CrTmGe in Cmcm
functional: r²SCAN
density: 8.39 g/cm³
energy above competing phases: 50 meV/atom
states at Fermi level: 0.21 per eV per atom

Ti3Se4 in P63/m
functional: r²SCAN
density: 5.00 g/cm³
energy above competing phases: -31 meV/atom
cohesive energy: 4.82 eV/atom
states at Fermi level: 0.38 per eV per atom